According to r²SCAN+rVV10, interstitial Co inside the layer in free-standing monolayer 2H-MoTe2 (remark: not checked against measurements) has a binding energy of the free neutral atom to the sheet (positive if bound) of 3.45 eV.
At the ωB97M-V/SMD//B3LYP-D4 level, the second transition state of Y-O bond rupture in the wet etching of Y$_{2}$O$_{3}$ by aqueous HF$_{2}$⁻ (cluster model YF$_{2}$(H$_{2}$O)-OY(OH)$_{2}$(H$_{2}$O)) (3 further explicit waters, etchant at 1 mol/L, a path on which the metal first binds the new group; at this point: Y-F forms) shows a Y-O Wiberg bond order (bond to the leaving group) of 0.44, an intrinsic atomic orbital charge on the central Y of 1.50 e, an intrinsic atomic orbital charge on the leaving O of -0.85 e and a Y-F Wiberg bond order (forming bond) of 0.08.
According to PBE0-D3(BJ)/SMD//B3LYP-D4 with 12 explicit outer waters, the aqueous equilibrium [Zn(H2O)6]²⁺ + C6H4O2²⁻ ⇌ [Zn(C6H4O2)(H2O)4] + 2 H2O (ligand, in any protonation state: catecholate) (remark: the same calculation in ωB97M-V/SMD missed its lab check; the method's mean absolute error on like measurements is 2.2 log units) has a log10 of the binding constant at 25 °C of 12.6.
According to DD-r²SCAN, Li on Ga's site in wurtzite GaN (P63mc) (net spin 3 μB at charge +1 and 2 μB at charge 0) (remark: the same atoms are lower as another defect; the spin is unsure; such values missed their lab check) has an effective phonon energy (charge +1, along the +1/0 configuration coordinate) of 34 meV, a relaxation energy (charge 0, from the geometry of charge +1) of 0.63 eV, a Huang Rhys factor (charge 0, from the geometry of charge +1) of 14 and an effective phonon energy (charge 0, along the +1/0 configuration coordinate) of 40 meV.
According to r²SCAN+rVV10//rev-vdW-DF2, the reaction SiH(CH3)3* → Si(CH3)3* + H* on Mo(110) (remark: the same calculation in rev-vdW-DF2 missed its lab check; the path may rise further; it probably has a faster way to split; only an estimate, as no saddle converged) has an activation barrier from the adsorbed reactant of 0.15 eV and an energy of the transition state relative to the gas-phase reactant of -0.40 eV.
At the B3LYP-D4/C-PCM with no outer waters level, aqueous [Sn(HPO4)(OH)2]²⁻ (trigonal pyramidal, singlet, ligand bound by 1 phosphoryl O, protonated at phosphoryl O; ligand, in any protonation state: phosphate) shows a bond length from Sn to the ligand's phosphoryl O of 2.189 Å, a shortest bond length from Sn to hydroxide of 2.094 Å and a longest bond length from Sn to hydroxide of 2.159 Å.
At the r²SCAN with HSE06 band edges level, zinc at the aluminum position in zinc-blende AlP (with the pure elements as reservoirs) (remark: not checked against measurements) shows a formation energy with Fermi level in mid gap of 1.29 eV and a most stable charge with Fermi level in mid gap of -1 e.
According to transition-state theory on r²SCAN+rVV10, the etch step (*O)2SiF2 + HF(g) → (*O)SiF3 + *OH (HF breaking the Si-O back bond, with a neighbouring group of the surface as the proton's relay) on amorphous SiO$_{2}$ slab with an areal density of 4.1 OH per nm² (at a site where one Si atom starts bonded to F at 1.58, F at 1.58, O at 1.59, O at 1.61 Å, 1.45 nm² cell) (remark: this method missed its lab check on barriers; one patch of a glass that a learned potential made; one site of one small amorphous model; the surface is metastable, as it has a lower form) has a log10 of the rate of crossing the barrier in s⁻¹ (from the gas at 1 Torr, per free site, 25 °C) of -27.6, a log10 of the rate of crossing the barrier in s⁻¹ (from the gas at 1 Torr, per free site, 250 °C) of -14.8, a log10 of the rate of crossing the barrier in s⁻¹ (from the gas at 1 Torr, per free site, 600 °C) of -7.9, a log10 of the rate constant of crossing the barrier in s⁻¹ (from the adsorbed state, 25 °C) of -27.4, a log10 of the rate constant of crossing the barrier in s⁻¹ (from the adsorbed state, 250 °C) of -10.3 and a log10 of the rate constant of crossing the barrier in s⁻¹ (from the adsorbed state, 600 °C) of -1.2.
According to LAK ΔSCF on r²SCAN geometries, a Zn atom (neighbours O at 1.97, 2.04, 2.06 and 2.25 Å; H at 1.66 Å; nearest metal Zn at 2.98 Å; 1.66 Å from the defect) at interstitial H (charge -1; as H on metal; nearest metals Zn at 1.7 Å, Ga at 1.7 Å, Zn at 2.8 Å, Zn at 2.9 Å and Ga at 3.1 Å) in amorphous In-Ga-Zn oxide (In:Ga:Zn = 5:1:3) (remark: not checked against measurements; a learned potential made the glass; usually not the lowest form at this charge; includes a lasting rearrangement of the glass; without the cell's charged background, about 0.2 eV higher per unit of positive charge) has a core-level Zn 2p binding-energy shift (relative to its element's mean in the defect-free film) of -0.18 eV.
According to r²SCAN+rVV10, calcium and zirconium co-doped AlN, rocksalt phase, at 25% and 25% of the cation sites, respectively (stress-free, one quasi-random Al24Ca12Zr12N48 cell) has a volume per cation site of 22.40 Å³.
According to r²SCAN-D4/SMD//B3LYP-D4 with no outer waters, the aqueous conversion of [Ti(C7H4O3)(OH)2(H2O)2] (distorted octahedral, singlet, ligand bound by 1 carboxyl O and 1 phenolic O) to [Ti(C7H5O3)(OH)3] (trigonal bipyramidal, singlet, ligand bound by 1 carboxyl O and 1 phenolic O, protonated at carboxyl O) (balanced by liquid water; ligand, in any protonation state: salicylate) (remark: not checked against measurements) has a standard Gibbs energy change at 25 °C of 9.4 kJ/mol.
At the HISS level, a Si dangling bond (Si_3≡Si•) with added H near the Si$_{2}$N$_{2}$O/Si(001) interface (1.0 Å into the Si from interface 2) (remark: one site in one model; a lower structure may be missing; the same calculation in HSE06 missed its lab check) shows a binding energy (positive if bound) relative to a free H atom (charge 0 before and after) of 3.36 eV, a binding energy (positive if bound) relative to a free H atom (Fermi level at the VBM of Si) of 3.28 eV, a binding energy (positive if bound) relative to a free H atom (Fermi level at mid-gap of Si) of 3.36 eV and a binding energy (positive if bound) relative to a free H atom (Fermi level at the CBM of Si) of 3.22 eV.
According to RPBE, Al ad-cluster of 5 atoms on Cu(111) (lowest form found, unreacted with the surface) (remark: the same calculation in r2SCAN+rVV10 missed its lab check; a larger cell may hold a lower, longer shape) has a binding energy per atom against isolated adatoms (positive if bound) of 0.43 eV, an energy to detach one atom as an isolated adatom of 0.82 eV, an energy per atom relative to the bulk metal of 0.09 eV, a binding energy per atom against free atoms (positive if bound) of 3.07 eV and an energy to split into adsorbed clusters of 3 and 2 atoms of 1.04 eV.
At the HSE06 on r²SCAN geometries level, an O atom (bonded to 3 In and 1 Ga; to 4 In without the defect; 3.84 Å from the defect) at an O vacancy holding one H (charge -1; as H on metal; the missing O was bonded to 4 In; nearest metals In at 1.9 Å, In at 2.0 Å, In at 2.5 Å, In at 2.7 Å and Ga at 3.6 Å) in reduced-density amorphous InGaZnO$_{4}$ (ρ = 5.53 g cm⁻³) (remark: such values missed their lab check; a learned potential made the glass; metals trap two of the electrons, and in HSE06 such forms are almost never as stable as charge +1; includes a lasting rearrangement of the glass) shows a quadrupole coupling C_Q of ¹⁷O of 2.22 MHz.
According to r²SCAN, nitrogen at the oxygen position neighboring a zinc vacancy defect in wurtzite ZnO (P6$_{3}$mc) (in its lowest form at each charge) (remark: not checked against measurements) has a lowest principal value of the elastic dipole (positive if it expands the crystal) (charge -2, Fermi level at the valence band top) of -0.6 eV, a middle principal value of the elastic dipole (positive if it expands the crystal) (charge -2, Fermi level at the valence band top) of 1.5 eV and a highest principal value of the elastic dipole (positive if it expands the crystal) (charge -2, Fermi level at the valence band top) of 1.7 eV.
At the r²SCAN+rVV10 level, a 3-atom Mo cluster on TiN(111), with a full layer of O in the places of the next N, and H on one O in three (lowest heaped or upright form) (remark: an idealized termination) shows a shortest Mo-Mo distance within the cluster of 2.18 Å, a shortest distance to a surface O atom of 2.06 Å, a net Bader charge on the cluster of 0.86 e, a net Hirshfeld spin moment on the cluster of 1.0 μB and an adhesion energy against the free cluster frozen in this shape (positive if bound) of 3.39 eV.
According to r²SCAN, an additional platinum atom in the amorphous Ti$_{42}$C$_{17}$N$_{41}$ matrix (relaxed from the largest voids, mean over sites) (remark: a learned potential made the glass) has a Bader charge of Pt (at rest) of -0.26 e, a Bader volume of Pt (at rest) of 20.7 Å³, a magnetic moment of Pt (at rest) of 0.0 μB and a distance from Pt to its nearest atom (at rest) of 2.04 Å.
According to PBEsol (partly with r²SCAN force constants) + T-matrix and Boltzmann transport, indium at the hafnium position in baddeleyite-type HfO$_{2}$ (charge -1, no free-carrier scattering, 1e20 defects/cm³, averaged over directions) (remark: the same calculation in r2SCAN missed its lab check on dopants that give free carriers; the defect's scattering is probably a little low; the host's anharmonic force constants fit less well than usual) has a reduction of the lattice thermal conductivity at 300 K of 5.3 % and an added thermal resistivity at 300 K of 4.2 m K/kW.
At the ωB97X-D3(BJ) level, gaseous OsI3⁺ (triplet, cation of: osmium triiodide) shows a harmonic wavenumber (mode 1 of 6 in ascending order) of 36 cm-1, a harmonic wavenumber (mode 2 of 6 in ascending order) of 59 cm-1, a harmonic wavenumber (mode 3 of 6 in ascending order) of 60 cm-1, a harmonic wavenumber (mode 4 of 6 in ascending order) of 218 cm-1, a harmonic wavenumber (mode 5 of 6 in ascending order) of 296 cm-1 and a harmonic wavenumber (mode 6 of 6 in ascending order) of 296 cm-1.
According to r²SCAN with spin–orbit coupling, rock-salt ZrN (Fm$\bar{3}$m) (r2SCAN structure) has a ballistic conductance per area (across the (001) plane) of 1.05 ×10¹⁵ S/m², a ballistic conductance per area (across the (110) plane) of 1.13 ×10¹⁵ S/m² and a ballistic conductance per area (across the (111) plane) of 1.16 ×10¹⁵ S/m².
According to transition-state theory on optB88-vdW//r²SCAN+rVV10, the reaction HfCp(NMe2)3 → C11H22HfN3* + H* (by C-H scission; HfCp(NMe2)3 = (cyclopentadienyl)tris(dimethylamido)hafnium) at a full inhibitor layer of benzaldehyde (bound by benzaldehyde → C7H5O* + ½ H2; 2.5 per nm²), less one molecule per cell, on clean (0001) facet of Ru (1.57 nm² cell, gas at 10 Pa) (remark: not checked against measurements; an unconfirmed saddle; with estimated vibrations) has a Arrhenius activation energy of the reaction from the adsorbed state (250 °C) of 0.62 eV, a log10 of the rate constant of the reaction from the adsorbed state in s⁻¹ (250 °C) of 2.3, a log10 of the reverse rate constant in s⁻¹ (250 °C) of 9.4 and a log10 of the reaction probability per collision (250 °C) of -5.6.
According to r²SCAN+rVV10//rev-vdW-DF2, CH$_{2}$C dissociation into CH$_{2}$ and atomic C on the Al-terminated (001) surface of θ-CuAl$_{2}$ (remark: the same calculation in rev-vdW-DF2 missed its lab check) has an activation barrier from the adsorbed reactant of 1.90 eV.
According to CCSD(T)//ωB97X-D3(BJ), the gas-phase ion-pair formation e⁻ + SbMe2(SMe) → SbMe(SMe)⁺ + CH3⁻ + e⁻ (remark: not checked against measurements) has a thermochemical threshold energy at 0 K of 9.34 eV.
According to PBE0-D3(BJ)//ωB97X-D3(BJ), the gas-phase dissociative ionization e⁻ + S2 → S⁺ + S + 2 e⁻ (parent molecule: disulfur) (remark: not checked against measurements) has a thermochemical threshold energy at 0 K of 14.99 eV.